TaNbMo4 (P-3m1) / PET-OMat-S (machine-learned potential) / shear modulus (Hill average) 84.48 GPa / Young's modulus (Hill average) 225.6 GPa / elastic constant C11 339.2 GPa / elastic constant C12 169.7 GPa / elastic constant C13 183.6 GPa / elastic constant C33 305.5 GPa
ordered Sn0.5Ge0.5Se2 (C2/m) / BEEF-vdW / shear modulus (Hill average) 12.42 GPa / Young's modulus (Hill average) 30.78 GPa / Poisson's ratio (Hill average) 0.239
Ba2AgN (R3m) / DFT (PBEsol) / shear modulus (Hill average) 13.38 GPa / Young's modulus (Hill average) 35.48 GPa / elastic constant C11 45.68 GPa / elastic constant C12 29.46 GPa / elastic constant C13 22.09 GPa
In6NP4As (R3) / SevenNet-l3i5+D3(BJ) (machine-learned potential) / shear modulus (Hill average) 26.96 GPa / Young's modulus (Hill average) 70.18 GPa / elastic constant C11 96.98 GPa / elastic constant C12 41.63 GPa / elastic constant C13 37.13 GPa / elastic constant C33 105.2 GPa
VCoSi (P-62m) / MACE-MPA-0 (machine-learned potential) / shear modulus (Hill average) 86.60 GPa / Young's modulus (Hill average) 226.8 GPa / elastic constant C11 296.7 GPa / elastic constant C12 118.2 GPa / elastic constant C13 177.9 GPa / elastic constant C33 242.3 GPa
HfTiMoZn (F-43m) / PET-OMat-S (machine-learned potential) / shear modulus (Hill average) 33.72 GPa / Young's modulus (Hill average) 93.43 GPa / elastic constant C11 170.2 GPa / elastic constant C12 118.8 GPa / elastic constant C44 40.47 GPa / Poisson's ratio (Hill average) 0.386
Zr2PdGa (P4/mmm) / SevenNet-l3i5 (machine-learned potential) (remark: doubtful: it relaxed to a cell whose proportions differ from the given one's by over 8%) / shear modulus (Hill average) 18.73 GPa / Young's modulus (Hill average) 53.49 GPa / elastic constant C11 130.9 GPa / elastic constant C12 112.7 GPa / elastic constant C13 137.4 GPa / elastic constant C33 177.2 GPa
chalcopyrite cadmium tin arsenide / DFT (PBEsol) / shear modulus (Hill average) 23.85 GPa / Young's modulus (Hill average) 62.51 GPa / elastic constant C11 75.74 GPa / elastic constant C12 44.86 GPa / elastic constant C13 44.59 GPa / elastic constant C33 74.62 GPa; vs measured: Young's modulus = 75 GPa
Ag2HgGeS4 (I-42m) / DFT (PBEsol) / shear modulus (Hill average) 17.43 GPa / Young's modulus (Hill average) 48.04 GPa / elastic constant C11 78.72 GPa / elastic constant C12 58.44 GPa / elastic constant C13 58.98 GPa / elastic constant C33 81.47 GPa
FeNi2HgN (P4/mmm) / SevenNet-l3i5 (machine-learned potential) / shear modulus (Hill average) 53.51 GPa / Young's modulus (Hill average) 147.5 GPa / elastic constant C11 275.7 GPa / elastic constant C12 170.9 GPa / elastic constant C13 149.0 GPa / elastic constant C33 335.3 GPa
Mg6ZrS8 (Fm-3m) / PET-OMAD-S+D3(BJ) (machine-learned potential) / shear modulus (Hill average) 52.87 GPa / Young's modulus (Hill average) 129.3 GPa / elastic constant C11 152.4 GPa / elastic constant C12 40.40 GPa / elastic constant C44 50.87 GPa / Poisson's ratio (Hill average) 0.223
Zr6CoIn2 (P-62m) / SevenNet-l3i5 (machine-learned potential) / shear modulus (Hill average) 23.40 GPa / Young's modulus (Hill average) 65.00 GPa / elastic constant C11 125.7 GPa / elastic constant C12 87.72 GPa / elastic constant C13 79.24 GPa / elastic constant C33 134.3 GPa
Sn3C3Si2 (P3m1) / MACE-MPA-0 (machine-learned potential) / shear modulus (Hill average) 29.00 GPa / Young's modulus (Hill average) 79.67 GPa / elastic constant C11 135.7 GPa / elastic constant C12 71.25 GPa / elastic constant C13 99.35 GPa / elastic constant C33 153.3 GPa
Tl3TaTe4 (I-43m) / DFT (PBEsol) / shear modulus (Hill average) 5.85 GPa / Young's modulus (Hill average) 16.09 GPa / elastic constant C11 38.95 GPa / elastic constant C12 13.02 GPa / elastic constant C44 3.20 GPa
Al4P3N (P-43m) / DFT (LDA) / shear modulus (Hill average) 59.36 GPa / Young's modulus (Hill average) 150.0 GPa / highest zone-centre vibration of the computed cell 526.0 cm⁻¹ / energy of mixing from AlP and AlN in the F-43m structure 181.6 meV/atom / Poisson's ratio (Hill average) 0.263 / Vickers hardness (empirical estimate) 8.964 GPa
HfPtS3Te (P3m1) / rVV10 / shear modulus (Hill average) 22.73 GPa / Young's modulus (Hill average) 57.20 GPa / elastic constant C11 124.0 GPa / elastic constant C12 31.92 GPa / elastic constant C13 17.60 GPa